Simulation summary

Crystal, Case, Functional, Remark, Arrhenius activation energy of molecular desorption (250 °C) [eV], Log10 of the prefactor of molecular desorption in s⁻¹ (250 °C), Log10 of the rate constant of molecular desorption in s⁻¹ (150 °C), Log10 of the rate constant of molecular desorption in s⁻¹ (250 °C), Log10 of the rate constant of molecular desorption in s⁻¹ (350 °C)
amorphous HfO₂ with 6.7 OH per 100 Å² of surface, "Hf(NO3)4 adsorbed on a full inhibitor layer of butanethiol (bound by BuSH + OH* → C4H9S* + H2O; 3.3 per nm²), less one molecule per cell,, 1.19 nm² cell", transition-state theory on r2SCAN+rVV10, not checked against measurements; one patch of a glass that a learned potential made; with estimated vibrations, 1.67, 19.4, -0.6, 3.3, 5.8